CoNb15 [Cmmm, no. 65], ε_[010] = -1.6%, uniaxial | r2SCAN meta-GGA | volume: 17 Å³/atom